First-principles data

ωB97M-V/SMD//B3LYP-D4 run on third transition state in the aqueous oxidation of the Si-Ge bond of SiH(GeH3)(OH)-GeH3 (a cluster model of SiGe) by peracetic acid, 3 further explicit waters, etchant at 1 mol/L, multistep oxidation; at this point: Si-O forms, Ge-O forms, Si-Ge breaks and O-O breaks finished: Wiberg bond index (WBI) for the Si-Ge bond to the departing group = 0.70, net atomic charge of the silicon centre from intrinsic atomic orbitals = 0.84 e, IAO-derived partial atomic charge on the Ge being displaced = 0.23 e, WBI(Si–O, forming) = 0.06
PBE0-D3(BJ)//ωB97X-D3(BJ) run on the gas-phase ion-pair formation e⁻ + TaCl4(OEt) → TaCl4⁻ + OEt⁺ (rearranged) + e⁻ (remark: not checked against measurements; a ground state's spin is unsure) finished: thermochemical threshold E_th(0 K) = 8.55 eV